First-principles data

r2SCAN ΔSCF predicts that an O atom (neighbours Ga at 1.87 Å (which has 4 O), Zn at 1.93 Å (4 O), In at 2.08 Å (5 O); 2.76 Å from the defect) at an O vacancy (charge +2; the missing O was bonded to 2 In and 1 Zn; nearest metals Zn at 2.0 Å, In at 2.1 Å, In at 2.3 Å, Zn at 2.7 Å and Zn at 3.1 Å) in a-InGaZnO$_4$ (remark: not checked against measurements; a learned potential made the glass; without the cell's charged background, about 0.2 eV higher per unit of positive charge) has an oxygen 1s core-level binding energy minus its mean value in the film without defects of 0.37 eV.